Simulation summary

When Ge diffusion via the O–Si³⁺–O path in a-SiO2 with an O vacancy (around site 1, ∠Si–O–Si = 115° and 127°) is calculated with HSE06 hybrid DFT, the formation energy (reference: atom in c-Si) is 3.12 eV.
We ran HSE06 (CP2K, on relaxed structures, arrangements: 3, auxiliary basis: admm-tz2p) on Si hopping along Si⁰-Si²⁺-O at a Si(110)/SiO2 interface, model H (entry 9: Si-Si 2.36 Å, Si-O-Si 122°) and found that its formation energy (reference: atom in c-Si) is 2.87 eV.
We ran r2SCAN (VASP, on a learned potential's structure, mesh: 2) on an elementary sulfur diffusion step from O past Si(IV) to S occupying the O position in noncrystalline SiO2 (structural model A, site 79, Si-O-Si bridges of 137° and 138°) and found that its formation energy (reference: atom in c-Si) is 1.12 eV.
We ran HSE06 hybrid DFT on O migrating along the Si⁰–Si³⁺–O path at the Si(110)/SiO2 interface under +1.0% strain (model H, entry 52: Si–Si = 2.31 Å, Si–O–Si = 146°) and found that its formation energy (reference: atom in c-Si) is -1.25 eV and its E_final − E_initial for the jump is 5.19 eV.